{"formula": "methylated a-SiO2 slab modeling SiOCH, bearing 2.8 Si-CH3 groups and 1.4 OH groups per nm²", "case": "reaction O-[C3H9Si]* + Ru(acac)3 → O-Ru(acac)2* + [C3H9Si]acac (Ru(acac)3 = tris(acetylacetonato)ruthenium) at a full inhibitor layer of (dimethylamino)trimethylsilane (bound by SiMe3(NMe2) + H* → SiC3H9* + C2H7N; 0.7 per nm²), 1.45 nm² of surface per supercell", "xc": "optB88-vdW//r²SCAN+rVV10", "remark": "not checked against measurements; a higher saddle may lie on the way; from a constrained structure, not a true saddle; one patch of a glass that a learned potential made; the slab may have a lower form", "energy of the transition state with respect to the separated reactants [eV]": 1.37}